First-principles data

Q: What does HSE06 on r2SCAN geometries give for an O atom (bonded to 1 In and 2 Ga; 2.30 Å from the defect) at an O vacancy holding two H (charge 0; as two H on metals; the missing O was bonded to 3 In and 1 Ga; nearest metals Ga at 1.7 Å, In at 2.1 Å, In at 2.3 Å, In at 2.6 Å and Zn at 3.4 Å) in InGaZnO₄ (amorphous) (remark: such values missed their lab check; a learned potential made the glass)?
A: The C_Q (e²qQ/h) of ¹⁷O is 6.49 MHz.